Calculated properties

crystal	system	theory	minimum energy thermochemically required for the reaction at 0 K [eV]
gas-phase dissociative ionization e⁻ + Me2CO → CH3C(O)CH2 + H⁺ + 2 e⁻	parent molecule: acetone	ωB97M-V//ωB97X-D3(BJ)	17.54